Within GGA-PBEsol, CoPt5Ni6 [Immm] is found to have a lowest zone-center optical phonon frequency (negative if imaginary) of 90.15 cm-1. Within HSE, a (100) film of Pd2Au2Bi (about 14 Å thick (on the ordered crystal's own axes), with Pt for the outermost Au) is found to have a calculated electronic band gap of 0.00 eV. Ca3InGa [Cmcm] was studied in HSE (remark: doubtful: it includes the strain energy of another functional's geometry), where its formation energy per atom equals -0.37 eV/atom. Substitutional gallium on the aluminum site in D03 Fe3Al (1 in 8) was studied in GGA-PBEsol, where its energy of substitution equals 0.27 eV.